Computed values

Formula  Theory  Energy relative to the initial configuration [eV]
Si: silicon with 2 N and 1 H added, in charge state +1, structure e9f8f4  Ours   (PBEsol)  0.06